Computed values

- monoclinic C7H5AgN4 (space group P2_1/c, #14): r²SCAN+rVV10 Bader partial charge averaged over Ag sites 0.65 e, Bader partial charge averaged over C sites 0.12 e, Bader partial charge averaged over N sites -0.45 e, Bader partial charge averaged over H sites 0.06 e